Computed values

KLu2F7 in #65 was studied in DFT-r2SCAN, where its density equals 5.92 g/cm³, its energy above competing phases equals 41 meV/atom and its cohesive energy equals 5.65 eV/atom.

Within DFT-r2SCAN, Ca2ScInSe5 in #164 is found to have a net moment of 0.00 μB/atom.

CaV2O4 in #88 was studied in DFT-r2SCAN, where its density equals 4.29 g/cm³ and its cohesive energy equals 6.06 eV/atom.

NiMnTiO4 in #74 was studied in DFT-PBEsol, where its calculated band gap equals 0.42 eV.

NaMnF4 in #14 was studied in DFT-r2SCAN, where its energy of formation equals -2.96 eV/atom.

Within r2SCAN with spin-orbit coupling, SnTa2O6 in C2/c is found to have a spin splitting at the valence edge in r2SCAN of 0.000 meV, a Rashba coefficient of the valence edge in r2SCAN of 0.00 eV Å, a spin splitting at the conduction edge in r2SCAN of 0.000 meV, a Rashba coefficient of the conduction edge in r2SCAN of 0.00 eV Å and a valley splitting of the valence edge in r2SCAN of 0.000 meV.

LiPdP in #164 was studied in DFT-r2SCAN, where its volume equals 13.8 Å³/atom.

Within r2SCAN+rVV10, VMnNi6 in #123 is found to have an energy above competing phases of 16 meV/atom and a states at Fermi level of 0.67 per eV per atom.

Within DFT-r2SCAN, Sr14(O2)15 in #2 is found to have a density of 4.34 g/cm³, an energy above competing phases of 30 meV/atom and a cohesive energy of 4.48 eV/atom.

Within PET-OMATPES, in a cluster expansion on structures that the potential relaxed and DFT didn't, Co2TiIn in #225 (pair: In Ti) is found to have a disordering temperature by a learned potential's cluster expansion of 2211 K, a temperature of full disorder by a learned potential's cluster expansion of 2412 K, a share of antisites at 1000 K by a learned potential's cluster expansion of 0.4 % and an ordering energy by a learned potential's cluster expansion of 60 meV per atom.

A15 V3Ga in #223 was studied in DFT-r2SCAN, where its volume equals 13.9 Å³/atom.

bismite (Bi2O3) was studied in DFT-r2SCAN, where its energy of formation equals -1.28 eV/atom. As measured, it has a formation enthalpy of -564 kJ/mol.

Ag3Mg2F7 in #139 was studied in DFT-r2SCAN, where its density equals 5.52 g/cm³, its energy above competing phases equals 24 meV/atom and its cohesive energy equals 3.99 eV/atom.

Within r2SCAN linear response, RbCoO2 in #122 (transition: Néel) is found to have a Curie-Weiss temperature by linear response of -1179 K, a magnon bandwidth by linear response of 194 meV and a magnon speed by linear response of 59.4 km/s.

Within r2SCAN+U, Ni9Mo2O16 in #12 (remark: the magnetic order is undecided) is found to have a largest atomic moment of 1.67 μB, a magnetisation of 0.16 T and a lead of parallel spins over the best other order of -50 meV per magnetic atom.

Within DFT-r2SCAN, Gd2AgO4 in #64 is found to have a volume of 14.1 Å³/atom.

Within G0W0 from HSE06, KAuH3 in #139 (start: HSE06) is found to have a least direct gap by G0W0 from HSE06 of 3.26 eV and an excess of the least direct gap over the band gap by G0W0 from HSE06 of 0.01 eV.

Within DFT-r2SCAN, ScNiC in #131 is found to have a density of 4.93 g/cm³, an energy above competing phases of 37 meV/atom, a cohesive energy of 5.90 eV/atom and a states at Fermi level of 0.40 per eV per atom.

Li7VF9 in #8 was studied in r2SCAN+U, where its density equals 2.92 g/cm³ and its energy above competing phases equals 49 meV/atom.

Within DFT-PBE, U3P2Te2 in I213 is found to have a volume of 24.0 Å³/atom.

HfW2O8 in #12 was studied in DFT-HSE06, where its energy of formation equals -2.53 eV/atom.

BaScCu2P2 in #164 was studied in DFT-r2SCAN, where its density equals 5.42 g/cm³, its cohesive energy equals 4.36 eV/atom and its states at Fermi level equals 0.556 per eV per atom.

Ba2Hg3O4I2 in C2/m was studied in DFT-r2SCAN, where its volume equals 25.5 Å³/atom.

CsV2F6 in #74 was studied in r2SCAN+rVV10, where its energy of formation equals -3.29 eV/atom.